DFT results

According to DFT-r2SCAN, calcium nickel gallium arsenide (Ca₂Ni₄GaAs₃) [P4̄m2] has a plasma frequency ωp of 4.49 eV, an RMS Fermi velocity of 4.53 ×10⁵ m/s, a resistivity–mean free path product (ρλ) of 11.6 ×10⁻¹⁶ Ω m², a minimum plasma frequency of 4.06 eV, a largest principal plasma frequency of 4.69 eV and a resistivity × MFP along the best axis of 10.4 ×10⁻¹⁶ Ω m². At the DFT-r2SCAN level, calcium chromium hydride (CaCrH₅) [Pnma] shows an electron effective mass m* of 2.60 m_e. According to r2SCAN+rVV10, TlPaOBr₄ [C2/m] has an in-plane me* of 14 m_e, a conduction-band density-of-states effective mass of 14 m_e, a Nc at room temperature of 1.4e+21 cm⁻³, an energy separation to the next conduction band of 0.18 eV, a mh* of 2.1 m_e and a hole eff. mass (in-plane) of 1.9 m_e. At the DFT-r2SCAN level, intermetallic Y₂PdPt₃Ga₄ [P4̄m2] shows an Y 4d contribution to N(EF) in states per eV per Y atom of 0.77, a Pd 4d contribution to N(EF) in states per eV per Pd atom of 0.31, a Pt 5d contribution to N(EF) in states per eV per Pt atom of 0.27, a Ga 4s contribution to N(EF) in states per eV per Ga atom of 0.032 and a Ga 4p contribution to N(EF) in states per eV per Ga atom of 0.48. At the DFT-r2SCAN level, intermetallic Ta₃Mo₁₃ [Amm2] shows an ε2 at 3 eV excluding the intraband (Drude) term of 22 and an ε2 at 5 eV excluding the intraband (Drude) term of 19. At the r2SCAN+rVV10 level, silver bismuth telluride (AgBi₄Te₇) [P3̄m1] shows an average Bader volume per Ag atom of 20.3 Å3, an average Bader volume per Bi atom of 27.0 Å3 and an average Bader volume per Te atom of 38.1 Å3. According to DFT-r2SCAN, intermetallic V₂NiPt₃ [Pmm2] has an abs(m_spin) on Ni (SOC) of 0.00 μB. According to DFT-r2SCAN, MgPd4Al3 [P4/mmm] has a volume-specific absorption cross-section σ_abs/V of a small sphere in H₂O (400–700 nm) of 38 μm²/μm³ and a volume-specific absorption cross-section σ_abs/V of a small sphere in H₂O (700–1350 nm) of 1.1 μm²/μm³. At the DFT-r2SCAN level, recoil-free γ-ray resonance absorption by antimony-121 in barium palladium gallium antimonide (Ba₂Pd₄GaSb₃) [P4̄m2] shows a ⟨δ⟩ relative to InSb of 0.85 mm/s. According to DFT-r2SCAN, SrPt2Al2 [P4/nmm] has a plasma frequency ωp of 4.89 eV, an RMS Fermi velocity of 6.34 ×10⁵ m/s, a resistivity–mean free path product (ρλ) of 13.7 ×10⁻¹⁶ Ω m², a minimum plasma frequency of 3.43 eV, a largest principal plasma frequency of 5.48 eV and a resistivity × MFP along the best axis of 10.7 ×10⁻¹⁶ Ω m². According to DFT-r2SCAN, bismuth ruthenium oxide (Bi₂RuO₅) [P2₁/c] has a second-order elastic constant C46 of 0.1 GPa. According to r2SCAN+rVV10, UH₂Cl₂ [R3̄m] has an effective mass of holes in the a–b plane of 1.8 m_e.